DFT results

Within MACE-MPA-0 (machine-learned potential), Al1 Ga1 Ni1 Pt2 Ti1 (Pmm2) (Pmm2 ordering, 100% unlike pairs) is found to have an energy relative to the Pmm2 order with 0% unlike pairs of -1.376 meV/atom.